Computed values

At the DFT (PBEsol) level, Sn substituting for In (site 3 of 3) in In3GaO6 [R3] (1 in 12) shows a substitutional energy of 0.40 eV. At the LAK level, a P-for-C substitution in Nb2SC MAX phase (1 in 8) (remark: doubtful: it includes the strain energy of another functional's geometry) shows a substitutional energy of 0.38 eV. At the SevenNet-0 (machine-learned potential) level, a Ba-for-Y substitution in In2ScYN4 [R3m] (1 in 4) shows a substitutional energy of 3.86 eV. At the PET-OMat-S (machine-learned potential) level, Sb substituting for S (next to 3 Ge) in SnGeS4 [P-3m1] (1 in 16) (remark: doubtful: it includes the strain energy of another functional's geometry) shows a substitutional energy of 1.35 eV. At the DFT (PBEsol) level, In substituting for Cr in Mo3CrN4 [P-3m1] (1 in 4) (remark: doubtful: it includes the strain energy of another functional's geometry) shows a substitutional energy of 4.37 eV. At the rev-vdW-DF2 level, a Sb-for-Te substitution in 2H-tungsten(IV) telluride (1 in 16) shows a substitutional energy of 1.17 eV. At the DFT (PBEsol) level, a Te-for-I substitution in gamma-copper monoiodide (1 in 16) shows a substitutional energy of 0.69 eV. At the MACE-MPA-0 (machine-learned potential) level, an Ag-for-Pd substitution in cubic Laves phase Pd2Sr [Fd-3m] (1 in 16) shows a substitutional energy of 0.34 eV. At the MACE-MPA-0 (machine-learned potential) level, a Sb-for-Si substitution (next to 3 Co and 6 Ti) in Co3Ti3GeSi2 [P-6] (1 in 6) shows a substitutional energy of 1.49 eV. At the PET-OMat-S (machine-learned potential) level, a Mg-for-Ga substitution (site 5 of 5) in AlGa5Sb6 [P1] (1 in 10) shows a substitutional energy of 0.20 eV. At the DFT (PBEsol) level, P substituting for Si (next to 1 C) in Si4CGe3 [R3m] (1 in 16) shows a substitutional energy of -0.06 eV. According to AM05, a N-for-O substitution (next to 1 Ti) in Ti2PbBaO6 [I4mm] (1 in 18) (remark: doubtful: it includes the strain energy of another functional's geometry) has a substitutional energy of 4.94 eV. At the DFT (PBE) level, an O-for-N substitution (next to 2 Hf and 4 Zr) in ordered Hf0.2Zr0.8N [I4/m] (1 in 20) shows a substitutional energy of -1.31 eV. According to vdW-DF-cx, an O-for-N substitution in δ-hafnium(III) nitride (1 in 16) (remark: doubtful: it includes the strain energy of another functional's geometry) has a substitutional energy of -0.64 eV. At the DFT (PBE) level, Sb substituting for Te (next to 2 Cd and 2 Hg) in CdHgSTe [P2] (1 in 6) shows a substitutional energy of 0.97 eV. According to rSCAN, an Al-for-Si substitution in TaSiC2 [P63mc] (1 in 8) (remark: doubtful: it includes the strain energy of another functional's geometry) has a substitutional energy of -0.65 eV. At the PW91 level, an I-for-S substitution in PbNbS2 [P63/mmc] (1 in 16) (remark: doubtful: it includes the strain energy of another functional's geometry) shows a substitutional energy of 1.33 eV. At the DFT-LDA level, a Cl-for-O substitution (site 2 of 4) in Ru2SrBaO6 [Amm2] (1 in 18) (remark: doubtful: it includes the strain energy of another functional's geometry) shows a substitutional energy of 2.79 eV. At the DFT (PBE) level, a Se-for-C substitution in hexagonal tungsten monocarbide [P-6m2] (under -3% of biaxial strain in the (0001) plane, 1 in 18) shows a substitutional energy of 4.83 eV. According to r²SCAN+rVV10, a Mn-for-Cr substitution in Cr4AlCuS8 [I-4m2] (1 in 8) (remark: doubtful: it includes the strain energy of another functional's geometry) has a substitutional energy of 0.99 eV. According to DFT (PBE), a Mn-for-Sc substitution in bismuth scandium oxide (BiScO3) [R3c] (1 in 6) has a substitutional energy of 4.96 eV. According to PET-MAD-S 1.6 (machine-learned potential), a Ge-for-C substitution in Ti2CN [P4/mmm] (1 in 8) has a substitutional energy of 3.93 eV. At the DFT (PBE) level, a Cl-for-F substitution in potassium tetrafluoroaurate(III) (KAuF4) [I4/mcm] (1 in 16) shows a substitutional energy of 1.43 eV. According to PET-MAD-S 1.6 (machine-learned potential), a Bi-for-Se substitution in ordered ReS1.5Se0.5 [Pm] (1 in 4) (remark: doubtful: it includes the strain energy of another functional's geometry) has a substitutional energy of 0.88 eV. According to DFT (PBE), P substituting for C (site 1 of 2) in 4H-SiC [P63mc] (1 in 16) (remark: doubtful: it includes the strain energy of another functional's geometry) has a substitutional energy of 2.88 eV. At the DFT (PBE) level, a Ta-for-Ti substitution (site 3 of 3) in Ti3HfBe4Si4 [P2/m] (1 in 6) (remark: doubtful: it includes the strain energy of another functional's geometry) shows a substitutional energy of 0.59 eV. At the r2SCAN meta-GGA level, an O-for-N substitution (site 1 of 2) in β-chromium heminitride [P-31m] (1 in 9) shows a substitutional energy of -0.32 eV. According to DFT (PBE), substitutional Ti in columbium (Nb) (1 in 32) has a substitutional energy of 0.05 eV. According to r²SCAN+rVV10, P substituting for S (site 1 of 2) in WSeS [C2/m] (1 in 8) (remark: doubtful: it includes the strain energy of another functional's geometry) has a substitutional energy of 1.89 eV. According to SevenNet-l3i5 (machine-learned potential), a Li-for-Cu substitution in Al4CuRh [I422] (1 in 4) has a substitutional energy of 0.49 eV. According to DFT (PBEsol), a Ga-for-Al substitution in AlInSc2N4 [Pmm2] (1 in 4) has a substitutional energy of 1.91 eV. At the DFT (PBE) level, a Cd-for-Mg substitution in ZnMgSiGeO6 [R3] (1 in 4) shows a substitutional energy of 4.03 eV.